{"formula": "perovskite neodymium scandate", "xc": "DFT (r2SCAN)", "formation energy [eV/atom]": -3.80}
{"formula": "Li7Nb12O24", "sg": "P-1", "xc": "DFT (r2SCAN)", "remark": "the magnetic order is undecided", "largest atomic moment [μB]": 0.17, "magnetisation [T]": 0.06, "size of the spin polarisation at Fermi level [%]": 27}
{"formula": "HgAg₂GeTeSe₃", "sg": "No. 8", "case": "cobalt in an interstitial position (Coᵢ)", "xc": "r2SCAN+rVV10, against HSE06's band edges", "defect's deepest level, from the nearer band edge [eV]": 0.07}
{"formula": "SnBaK₂Te₄ (101) surface", "sg": "No. 121", "xc": "r2SCAN+rVV10", "surface energy [J/m2]": 0.42}